Calculated properties

Nb6TeS in Pm-3, 1 + 1 superlattice
functional: DFT-r2SCAN
density of states within about 0.4 eV of the Fermi level: 0.529 states/eV per atom

HfTiV4Mo2N4 in Pmm2, 1 + 1 superlattice
functional: PET-OMAD-S (machine-learned potential)
bulk modulus: 176 GPa

NbVRu4Zn2 in P4/mmm, 1/1 superlattice
functional: DFT-PBEsol
formation energy: -0.21 eV per atom

NbGa in I41/amd
functional: PET-OMat-S (machine-learned potential)
volume: 16.9 Å³ per atom

TaNbFe2Ni4 in P4/mmm, 1/1 superlattice
functional: SCAN
density of states within about 0.4 eV of the Fermi level: 0.554 states/eV per atom
spin polarisation near the Fermi level: -70.11 %
largest spin moment on one atom: 1.741 μB

V5Cu in P4/mmm
functional: DFT-PBEsol
volume: 12.8 Å³ per atom

K2NbCl2Br4 in C2/m
functional: SevenNet-0 (machine-learned potential)
formation energy: -1.52 eV per atom

Co3Pt in I4/mmm
functional: DFT-PBEsol
volume: 11.7 Å³ per atom

YTiGe in P4/nmm
functional: DFT-HSE06
theoretical band gap: 0.00 eV

ScCo2Al2 in I4/mmm
functional: DFT-HSE06
density of states within about 0.4 eV of the Fermi level: 0.383 states/eV per atom

Ag2PbS3 in Cmc21
functional: DFT-r2SCAN
remark: doubtful: the gap is so narrow that the bands may be crossed or inverted
theoretical band gap: 0.03 eV

RbKBa2P2 in P-4m2, 2/2 superlattice
functional: DFT-r2SCAN
theoretical band gap: 1.38 eV

Sc4InGaS2 in P-6m2, 1 + 1 superlattice
functional: DFT-HSE06
theoretical band gap: 0.00 eV

Ni2TeSe3S3 in P-31m, 2 + 2 superlattice
functional: DFT-HSE06
density of states within about 0.4 eV of the Fermi level: 0.492 states/eV per atom

Sr2Ca2NiCo3 in Pmm2, 1/1 superlattice
functional: DFT-r2SCAN
net magnetic moment: 0.49 μB per atom

RhSnPb in Cmce, 1/1 superlattice
functional: DFT-r2SCAN
formation energy: -0.23 eV per atom